TaWN2 (P3m1), (11-20) surface, 7.5 Å film by HSE03 => electron affinity χ 3.69 eV
ZrPt2Se5Te (Cm, monoclinic), 2D sheet, 2 monolayers by r2SCAN+D3(BJ) (remark: doubtful) => electron affinity χ 4.52 eV
Hf3SnSe8 (P2/m, monoclinic), 2D sheet, 1-layer by SCAN+rVV10 => electron affinity χ 5.85 eV
(100)-oriented Ag3PSe4 surface (Pmn2_1, orthorhombic), 3.9 Å thick layer by LDA => electron affinity χ 4.44 eV